Within SevenNet-0 (machine-learned potential), the neutral Va_S defect (site 2 of 3) in 6H-zinc sulfide (36-atom cell, Zn-rich) is found to have a formation energy of 2.32 eV. Within DFT (r2SCAN), the neutral Ga_In defect in In2GaAlO6 in P-6m2 (30-atom cell, from the pure elements) is found to have a formation energy of -0.27 eV. A neutral Hf interstitial in HfTiZr2O8 in I-42m (24-atom cell, from the pure elements) was studied in RPBE (remark: doubtful: it includes the strain energy of another functional's geometry), where its formation energy equals 4.10 eV. A neutral Hf vacancy in Hf3InN4 in Pm-3m (32-atom cell, from the pure elements) was studied in PET-OMat-S (machine-learned potential), where its formation energy equals 1.90 eV. Within SevenNet-0 (machine-learned potential), the neutral Va_Ti defect in TiMoN in P3m1 (27-atom cell, from the pure elements) is found to have a formation energy of 4.10 eV. Within DFT-LDA, the neutral Ti_Mo defect in La2TiMoN4 in P-6m2 (32-atom cell, from the pure elements) (remark: doubtful: it includes the strain energy of another functional's geometry) is found to have a formation energy of -2.19 eV. Within PBE+D3(BJ), the neutral Se_Te defect (site 2 of 2) in Hf2SSeTe2 in Cm (36-atom cell, from the pure elements) is found to have a formation energy of -0.76 eV. Within DFT (PBEsol), the neutral Va_O defect in cupric oxide in P42/mmc (32-atom cell, O-rich) (remark: doubtful) is found to have a formation energy of 2.02 eV. Within PBE+D3(BJ), a neutral S vacancy in HfSSe in P3m1 (27-atom cell, from the pure elements) is found to have a formation energy of 4.14 eV. Within MACE-MPA-0 (machine-learned potential), the neutral Va_C defect in Ti4CN3 in P4/mmm (32-atom cell, from the pure elements) is found to have a formation energy of 1.12 eV. Within PET-OMat-S+D3(BJ) (machine-learned potential), the neutral Va_Sn defect in Zn2SnGeO6 in R3 (40-atom cell, from the pure elements) is found to have a formation energy of 9.35 eV. Within DFT (PBE), the neutral Va_Se defect (next to 3 Pt) in PdPtTe2Se2 in P3m1 (24-atom cell, from the pure elements) (remark: doubtful: it includes the strain energy of another functional's geometry) is found to have a formation energy of 1.52 eV. The neutral Va_B defect in HfTiB4 in P6/mmm (24-atom cell, from the pure elements) was studied in PET-OMAD-S (machine-learned potential), where its formation energy equals 2.93 eV. The neutral Va_In defect (site 1 of 2) in In2AlN3 in P3m1 (24-atom cell, from the pure elements) was studied in DFT (PBE) (remark: doubtful: it includes the strain energy of another functional's geometry), where its formation energy equals 6.01 eV. The neutral Te_Se defect (next to 3 Cd and 1 Zn) in Cd3ZnSe2Te2 in P3m1 (32-atom cell, from the pure elements) was studied in DFT (r2SCAN), where its formation energy equals 0.54 eV. Within PET-OMat-S (machine-learned potential), the neutral Va_As defect (site 5 of 6) in Zr2As3P in Pm (24-atom cell, from the pure elements) is found to have a formation energy of 2.10 eV. Within DFT (r2SCAN), the neutral Va_Ni defect in PtNiSi2 in Pmn21 (32-atom cell, from the pure elements) (remark: doubtful: it includes the strain energy of another functional's geometry) is found to have a formation energy of 1.91 eV. Within PBE+D3(BJ), the neutral Se_Mo defect (next to 6 S) in Sn2Mo2S7Se in Pm (24-atom cell, from the pure elements) is found to have a formation energy of 3.41 eV. A neutral Se-on-Te antisite in Hf2SSe2Te in P3m1 (24-atom cell, from the pure elements) was studied in PET-MAD-S 1.6 (machine-learned potential) (remark: doubtful: it includes the strain energy of another functional's geometry), where its formation energy equals -0.99 eV. Within SevenNet-l3i5 (machine-learned potential), the neutral Va_C defect in GeSi4C in P3m1 (24-atom cell, from the pure elements) is found to have a formation energy of -0.96 eV. Within DFT (r2SCAN), the neutral H_i defect in ScGa3C3 in P63/mmc (56-atom cell, from the pure elements) (remark: doubtful) is found to have a formation energy of 0.89 eV. A neutral Cu interstitial in Sb2Te3 in R-3m (35-atom cell, Sb-rich) was studied in PBE+D3(BJ), where its formation energy equals 1.04 eV. The neutral In_i defect in Cd2In3GaO8 in R-3m (28-atom cell, from the pure elements) was studied in PBE+D3(BJ) (remark: doubtful: it includes the strain energy of another functional's geometry), where its formation energy equals 3.36 eV. Within MACE-MPA-0 (machine-learned potential), a neutral N vacancy (site 3 of 6) in Ga2AlN3 in Cm (36-atom cell, from the pure elements) is found to have a formation energy of 3.40 eV. Within DFT (PBEsol), the neutral Va_Si defect (site 1 of 4) in SnGeSi4N8 in Pm (28-atom cell, from the pure elements) (remark: doubtful: it includes the strain energy of another functional's geometry) is found to have a formation energy of 11.43 eV. Within PBE+D3(BJ), the neutral Se_Sn defect (site 1 of 2) in SnSSe in P3m1 (24-atom cell, from the pure elements) is found to have a formation energy of 1.83 eV. Within DFT (PBEsol), the neutral Al_In defect in InAlN2 in P3m1 (36-atom cell, from the pure elements) is found to have a formation energy of -3.23 eV. A neutral S vacancy (next to 3 V) in MoVS4 in P-6m2 (24-atom cell, from the pure elements) was studied in DFT (PBE) (remark: doubtful: it includes the strain energy of another functional's geometry), where its formation energy equals 1.55 eV. The neutral Va_O defect (6-fold site) in BaSrNb2O6 in P4/mmm (30-atom cell, from the pure elements) was studied in DFT (r2SCAN) (remark: doubtful: it includes the strain energy of another functional's geometry), where its formation energy equals 6.57 eV. A neutral S vacancy (next to 3 Ga) in InGa3Se2S2 in P3m1 (32-atom cell, from the pure elements) was studied in PBE+D3(BJ), where its formation energy equals 3.37 eV. A neutral Si vacancy (site 2 of 2) in SnSi3O8 in C2/m (48-atom cell, from the pure elements) was studied in DFT (r2SCAN), where its formation energy equals 14.65 eV. The neutral Va_Te defect (site 1 of 5) in a sheet of Ge2Sb4Se3Te5 (28-atom cell, from the pure elements) was studied in DFT (PBEsol), where its formation energy equals 1.48 eV.